DFT results

When the (11-20) surface of Ti3AgS6 (R-3) (5.8 Å film) is calculated with PET-MAD-S 1.6 (machine-learned potential), the surface formation energy is 0.52 J m⁻².
We ran PET-MAD-S 1.6 (machine-learned potential) on Cl on the S site (ClS) (site 7 of 10) in Ta₃S₅ (P1) (sublattice concentration 1/20) and found that its energy of substitution is 0.01 eV.
We ran hybrid DFT (HSE06) on Y₃GaSi₃ (Imm2) (remark: doubtful: it includes the strain energy of another functional's geometry) and found that its E_form is -0.84 eV per atom.
We ran DFT (LDA) on a neutral C-site vacancy (v_C) (site 4 of 6) in VSiC₂ (P3m1) (48-site supercell, all Δμ = 0 relative to the elemental phases) (remark: doubtful: it includes the strain energy of another functional's geometry) and found that its defect formation energy is 2.47 eV.